1. Be2Sn2As3P (C2): DFT-r2SCAN V/N 21.6 A^3/atom